quartz (silicon(IV) oxide) (P3_221, trigonal), arsenic-fluorine pair (As_Si–F_O), charge -1, spin 1/2, about C1 symmetry, nucleus: As with 3 O at 1.83 to 2.04 Å, part of the defect and with the most spin
functional: HSE06
remark: this charge is never the stable one
quadrupole coupling eQVzz/h of ⁷⁵As: -266 MHz
field-gradient asymmetry η: 0.39
net spin on the atom (in its Voronoi cell): 0.685 electrons
net s spin on the atom (in its PAW sphere): 0.017 electrons
net p spin on the atom (in its PAW sphere): 0.381 electrons
net d spin on the atom (in its PAW sphere): 0.008 electrons

gallium monoarsenide (GaAs), carbon interstitial defect, charge +1, spin 1/2, about C2v symmetry, nucleus: As with 1 C at 1.92 Å and 3 Ga at 2.46 to 2.61 Å, 1.92 Å from the atom with the most spin, mean of 2 alike
functional: r2SCAN on HSE06 geometries
quadrupole coupling eQVzz/h of ⁷⁵As: 90.1 MHz
net spin on the atom (in its Voronoi cell): 0.000 electrons